compound  space group  method  remark  energy of mixing from Sn5Se5S and Pb5Se5S in the C2/m structure [meV/atom]
SnPb4Se5S  C2/m  PBEsol  doubtful: the cell and its end members may not have kept one structure  -4.508